When an In atom (with a share of the trapped electrons; neighbours O at 2.03, 2.15, 2.16 and 2.29 Å; nearest metal In at 3.01 Å; 1.93 Å from the defect) at an O vacancy (charge 0; the missing O was bonded to 4 In; nearest metals In at 1.9 Å, In at 2.1 Å, In at 2.3 Å, In at 2.3 Å and In at 3.4 Å) in amorphous In-Ga-Zn oxide (In:Ga:Zn = 10:1:1) is calculated with DFT-r2SCAN (remark: a learned potential made the glass), the n_s(defect) − n_s(no defect) within the same atom's sphere is 0.08.

When a Zn atom (with a share of the trapped electrons; neighbours O at 1.95, 2.08 and 2.09 Å; nearest metal Zn at 2.49 Å; 1.3 Å from the defect) at an O vacancy (charge 0; the missing O was bonded to 1 Ga and 3 Zn; nearest metals Zn at 1.3 Å, Zn at 1.6 Å, Zn at 1.8 Å, Ga at 2.3 Å and Zn at 3.3 Å) in Ga-Zn-O in the amorphous phase (Ga:Zn at. ratio 1:5) is calculated with DFT-r2SCAN (remark: a learned potential made the glass), the n_s(defect) − n_s(no defect) within the same atom's sphere is 0.06.

We ran DFT-r2SCAN on an In atom (with a share of the trapped electrons; neighbours O at 2.08, 2.12, 2.25 and 2.31 Å; nearest metal In at 2.93 Å; 2.76 Å from the defect) at interstitial H (charge -1; as a hydroxyl; nearest metals Zn at 2.4 Å, Ga at 2.5 Å, Ga at 2.6 Å, In at 2.8 Å and Ga at 2.8 Å) in amorphous phase of In-Ga-Zn-O with 2:1:2 cation stoichiometry (remark: a learned potential made the glass; the structure isn't a minimum in HSE06; it may ionize in a larger cell; metals trap two of the electrons, and in HSE06 such forms are almost never as stable as charge +1; includes a lasting rearrangement of the glass) and found that its n_s(defect) − n_s(no defect) within the same atom's sphere is 0.11.

We ran DFT-r2SCAN on an In atom (with a share of the trapped electrons; neighbours O at 2.05, 2.07 and 2.29 Å; nearest metal In at 2.87 Å; 1.62 Å from the defect) at an O vacancy (charge 0; the missing O was bonded to 4 In; nearest metals In at 1.6 Å, In at 1.8 Å, In at 2.2 Å, In at 2.5 Å and In at 3.6 Å) in amorphous In2O3 (remark: a learned potential made the glass) and found that its n_s(defect) − n_s(no defect) within the same atom's sphere is 0.15.